First-principles data

crystal, space group, system, functional, remark, highest phonon wavenumber at q = 0 (without LO–TO splitting) [cm-1]
trigonal Cu2InAlO4, "P-3m1, #164", -, MACE-MPA-0 (machine-learned potential), without LO-TO splitting, 711
antiperovskite Cr3GaN, "Pm-3m, #221", -, DFT (r2SCAN), without LO-TO splitting, 696
monoclinic ZrPtSe4, "P2/m, #10", +1.12% shear strain between [001] and [010], SevenNet-0+D3(BJ) (machine-learned potential), without LO-TO splitting, 206
tetragonal La2VAlO6, "P4/mmm, #123", -, PET-OMat-S (machine-learned potential), without LO-TO splitting, 702